Calculated properties

B3 beryllium telluride, start: r²SCAN by G0W0 from r2SCAN -> minimum over k of E_c(k) − E_v(k) in r2SCAN-based G0W0 5.07 eV, minimum direct gap minus fundamental gap from G0W0 on top of r2SCAN 1.81 eV [experiment: smallest direct gap 4.1 eV (298 K)]
orthorhombic In2GaP3 (space group Imm2), start: r²SCAN by G0W0 from r2SCAN -> minimum over k of E_c(k) − E_v(k) in r2SCAN-based G0W0 1.66 eV, minimum direct gap minus fundamental gap from G0W0 on top of r2SCAN 0.00 eV